Simulation summary

DFT-HSE06 run on tetragonal TiTa2Nb5 (#139), vanadium on the Ti site, substitution level 1/4 finished: DOS within ~0.4 eV of E_F = 1.224 states/eV per atom
DFT-PBEsol run on Na2TlPS4 (I-42m) finished: average volume per atom = 24 Å3/atom